Si2H6_ads → 2 SiH3_ads on HfSi(210) (Si termination, b < c < a) by harmonic transition-state theory on rev-vdW-DF2 (remark: this method missed its lab check on barriers; an adsorbate has partly split) => log10(k1/s⁻¹), forward step, T = 200 °C 6.7, log10(k1/s⁻¹), forward step, T = 300 °C 7.8, log10(k1/s⁻¹), forward step, T = 400 °C 8.6
Ni(PF3)4* → Ni(PF3)3* + PF3* over NiSi(111) terminated by Ni and Si, Cl precoverage 5.2 nm⁻², 1.54 nm² cell by harmonic transition-state theory on rev-vdW-DF2 (remark: this method missed its lab check on clean surfaces' barriers; the barrier may be too high, as the path starts above the reactants' lowest state; the layer rearranges into a higher form than its reference, and a lower one may exist; the search may have missed a lower arrangement of the layer; may be too fast, as any rise to the separated fragments isn't counted) => log10(k1/s⁻¹), forward step, T = 200 °C -2.4, log10(k1/s⁻¹), forward step, T = 300 °C 0.5, log10(k1/s⁻¹), forward step, T = 400 °C 2.6, common logarithm of the reaction probability per surface collision from the gas phase at 300 °C, layer blocking not included -12.6